Simulation summary

Compound & Case & Theory & Remark & Result \\
\hline
bare Rh(111) & etch step CF4(g) → CF3 (on 1 Rh) + F (on 3 Rh) (CF4 breaking its C-F bond), 0.99 nm² cell & r2SCAN+rVV10 & not checked against measurements; r2SCAN+rVV10's magnetism here may be an artefact & activation barrier (from the adsorbed state) 2.03 eV; transition-state energy (relative to the separated reactants) 1.76 eV; reverse barrier 2.33 eV; overall barrier (largest rise from any state to a later one) 2.03 eV \\
clean α-Al$_2$O$_3$(1$\bar{1}$02) & C atom (in C5H7O2; bonded to O and 2 C; one of 2 alike) of reacted acetylacetone (enol) (split into C5H7O2 (on Al) and H (on O)), coverage 0.82 per nm² & HSE06 ΔSCF on r2SCAN+rVV10 geometries & not checked against measurements; other products may be lower; less sure, as electrons probably drifted into a level that the hole pulls down & core-level C 1s binding-energy shift (relative to C bonded to O and 2 C in gaseous Hacac, C-O 1.25 Å, C-C 1.43 to 1.50 Å) -0.58 eV \\